Computed values

compound, space group, system, theory, work function [eV]
SnTiSe₄, "P2/m, no. 10", "two-dimensional structure, 2 layers", PBE+D3(BJ), 5.73